Formula & Space group & Case & Functional & Remark & Result & measured \\
\hline
RhCo$_2$Ni & #25 & - & r²SCAN & - & density of states within about 0.2 eV of the Fermi level 0.636 states/eV per atom; mean Fermi velocity 3.836 10⁵ m/s; spin polarisation near the Fermi level -48.64 %; largest spin moment on one atom 2.004 μB & - \\
ScTaCoSi$_2$ & #12 & at 8 GPa & AM05 & - & density of states within about 0.2 eV of the Fermi level 0.651 states/eV per atom & - \\
V$_6$WRu & #123 & - & MS-PBEl & - & density of states within about 0.2 eV of the Fermi level 0.981 states/eV per atom & - \\
RuZn$_7$ & #225 & - & r²SCAN & - & density of states within about 0.2 eV of the Fermi level 0.465 states/eV per atom & - \\
MnIrCoSn & F-43m & - & r²SCAN & - & density of states within about 0.2 eV of the Fermi level 0.273 states/eV per atom; mean Fermi velocity 6.500 10⁵ m/s; spin polarisation near the Fermi level 58.86 %; largest spin moment on one atom 3.651 μB & - \\
HfZrTa$_2$NbC$_5$ & #44 & +1.5% biaxial strain in the (001) plane & GGA-PBEsol & - & density of states within about 0.2 eV of the Fermi level 0.317 states/eV per atom; energy relative to the unstrained cell 9.972 meV/atom; mean in-plane stress, positive in tension 9.018 GPa & - \\
Fe$_3$Pt & #10 & - & LDA & - & density of states within about 0.2 eV of the Fermi level 0.868 states/eV per atom; mean Fermi velocity 3.261 10⁵ m/s; spin polarisation near the Fermi level -33.41 %; largest spin moment on one atom 2.641 μB & Fe3Pt (Cu3Au type, Pm-3m): ordered moment = 2.7 μB (for Fe, 4.2 K, atomically ordered) \\
TiWInC & #186 & - & HSE06 & - & density of states within about 0.2 eV of the Fermi level 0.311 states/eV per atom; shear modulus (Hill average) 117.5 GPa; Young's modulus (Hill average) 288.7 GPa; elastic constant C11 339.5 GPa; elastic constant C12 84.74 GPa; elastic constant C13 109.5 GPa & - \\
Hf$_3$Zr$_3$Ta$_2$N$_2$ & #69 & - & GGA-PBEsol & - & density of states within about 0.2 eV of the Fermi level 0.585 states/eV per atom; shear modulus (Hill average) 95.57 GPa; Young's modulus (Hill average) 242.3 GPa; Poisson's ratio (Hill average) 0.268; longitudinal speed of sound in a polycrystal 5.125 km/s; transverse speed of sound in a polycrystal 2.887 km/s & - \\
Ba$_2$SrRhSe$_6$ & #225 & - & TM & - & density of states within about 0.2 eV of the Fermi level 1.193 states/eV per atom; spin polarisation near the Fermi level -29.13 %; largest spin moment on one atom 0.361 μB & - \\
C15 NbCo2 & Fd-3m & -3.6% uniaxial strain along [111] & r²SCAN & doubtful: the average over energy may be far from the value at the Fermi level itself, and can even change the other way & density of states within about 0.2 eV of the Fermi level 1.448 states/eV per atom & - \\
Ag$_2$CuIn$_2$ & #12 & +3% biaxial strain in the (010) plane & LAK & - & density of states within about 0.2 eV of the Fermi level 0.285 states/eV per atom & - \\
Ta$_2$GaC MAX phase & #194 & +2% biaxial strain in the (0001) plane & MS2 & - & density of states within about 0.2 eV of the Fermi level 0.408 states/eV per atom & - \\
NiIrCu$_6$ & #123 & - & HSEsol & - & density of states within about 0.2 eV of the Fermi level 0.411 states/eV per atom & - \\
ZrMnZn$_3$Hg & #160 & +2.4% uniaxial strain along [0001] & HSE12s & - & density of states within about 0.2 eV of the Fermi level 0.454 states/eV per atom; spin polarisation near the Fermi level -0.28 %; largest spin moment on one atom 4.485 μB & - \\
Ru4Ni & Immm & - & LDA & - & density of states within about 0.2 eV of the Fermi level 0.991 states/eV per atom & - \\